## Nb6FeBi2 intermetallic (P-62m), (11-20) in-plane biaxial strain of -1.5%
HSE06 results
DOS within ~0.2 eV of EF: 0.552 states/eV per atom

## Fe5Ir4 intermetallic (I4/mmm), shear strain of +2.4% between the [110] and [001] directions
PBEsol results
remark: not the ground state
DOS within ~0.2 eV of EF: 1.345 states/eV per atom
spin polarisation in the vicinity of the Fermi level: 5.47 %
maximum site-projected spin moment: 1.956 Bohr magnetons
strain energy: 4.481 meV atom⁻¹
shearing stress (τ): 4.859 GPa

## ZrRuCoGe (zirconium ruthenium cobalt germanide) (F-43m)
LDA results
DOS within ~0.2 eV of EF: 0.712 states/eV per atom
Fermi-surface average of vF: 2.450 10⁵ m/s
spin polarisation in the vicinity of the Fermi level: 23.55 %
maximum site-projected spin moment: 0.594 Bohr magnetons

## MnCu4Al5 (P4/mmm), -1.5% biaxial strain in the (100) plane
PBEsol results
remark: doubtful
DOS within ~0.2 eV of EF: 0.350 states/eV per atom
strain energy: 2.942 meV atom⁻¹

## Co5PdCu2 intermetallic (R3m)
r2SCAN results
DOS within ~0.2 eV of EF: 0.664 states/eV per atom
spin polarisation in the vicinity of the Fermi level: -56.24 %
maximum site-projected spin moment: 2.002 Bohr magnetons

## Ta4Pd3Au intermetallic (Pm), (100) in-plane biaxial strain of +0.5%
HSE06 results
DOS within ~0.2 eV of EF: 0.506 states/eV per atom

## BaYCu2Sn2 intermetallic (P-3m1)
PBEsol results
DOS within ~0.2 eV of EF: 0.449 states/eV per atom

## V5Cr3 (P4/mmm), -1% uniaxial strain along [110]
LDA results
DOS within ~0.2 eV of EF: 1.147 states/eV per atom

## CrCu2ZnN (P4/mmm), -1.5% biaxial strain in the (001) plane
LDA results
DOS within ~0.2 eV of EF: 0.511 states/eV per atom
spin polarisation in the vicinity of the Fermi level: 24.54 %
maximum site-projected spin moment: 0.844 Bohr magnetons
MAE (positive for easy axis): -0.008 meV atom⁻¹
uniaxial magnetocrystalline anisotropy constant Ku (positive for easy axis): -0.126 MJ/m³
orbital part of the moment on the most strongly magnetic element: -0.003 Bohr magnetons

## ordered Mg0.8Hg0.2Te (R-3m), P = 1 GPa
PBEsol results
DOS within ~0.2 eV of EF: 0.233 states/eV per atom

## YCu2Sn2 intermetallic (P4/nmm)
PBEsol results
DOS within ~0.2 eV of EF: 0.320 states/eV per atom

## WSi (tungsten silicide) (P2_13), +4.5% uniaxial deformation along [111], cell otherwise fixed
TPSS results
DOS within ~0.2 eV of EF: 0.620 states/eV per atom

## K2ZrTaO6 (Fm-3m), +2.25% biaxial strain in the (001) plane
r2SCAN results
DOS within ~0.2 eV of EF: 0.546 states/eV per atom
strain energy: 16.52 meV atom⁻¹
mean in-plane stress σ∥ (positive = tensile): 8.103 GPa

## Ru2NiAl intermetallic (Fm-3m), (001) in-plane biaxial strain of +1%
HSE06 results
DOS within ~0.2 eV of EF: 0.739 states/eV per atom

## LaCoGe3 (lanthanum cobalt germanide) (I4mm)
rSCAN results
DOS within ~0.2 eV of EF: 0.356 states/eV per atom

## MoPd4Ag intermetallic (Pmmm)
PBEsol results
DOS within ~0.2 eV of EF: 0.594 states/eV per atom

## ordered Mo0.5W0.5 (P4/nmm)
WC results
DOS within ~0.2 eV of EF: 0.537 states/eV per atom
Fermi-surface average of vF: 5.006 10⁵ m/s

## BaAl4 intermetallic (I4/mmm), (001) in-plane biaxial strain of +1.5%
SCAN results
DOS within ~0.2 eV of EF: 0.276 states/eV per atom
strain energy: 3.004 meV atom⁻¹
mean in-plane stress σ∥ (positive = tensile): 1.450 GPa

## Rb3KMg2Pb2 intermetallic (Pm)
PBEsol results
DOS within ~0.2 eV of EF: 0.302 states/eV per atom

## Mn2FePd6 intermetallic (Fmmm), shear strain of +3% between the [100] and [010] directions
r2SCAN results
remark: not the ground state
DOS within ~0.2 eV of EF: 0.479 states/eV per atom
spin polarisation in the vicinity of the Fermi level: -47.71 %
maximum site-projected spin moment: 4.005 Bohr magnetons

## PdAg2Se (palladium silver selenide) (Cmcm)
MN15-L results
DOS within ~0.2 eV of EF: 0.116 states/eV per atom

## HoFe3Zn2 intermetallic (P6/mmm)
HSE06 results
DOS within ~0.2 eV of EF: 0.437 states/eV per atom
spin polarisation in the vicinity of the Fermi level: -32.08 %
maximum site-projected spin moment: 3.722 Bohr magnetons

## Ti3Ni2In3 (P-62m), on the lattice of Ti3Rh2In3
PBEsol results
DOS within ~0.2 eV of EF: 0.896 states/eV per atom
spin polarisation in the vicinity of the Fermi level: 13.66 %
maximum site-projected spin moment: 0.224 Bohr magnetons

## NbCrPt6 intermetallic (P4/mmm)
MVS results
DOS within ~0.2 eV of EF: 0.716 states/eV per atom
spin polarisation in the vicinity of the Fermi level: 43.67 %
maximum site-projected spin moment: 3.612 Bohr magnetons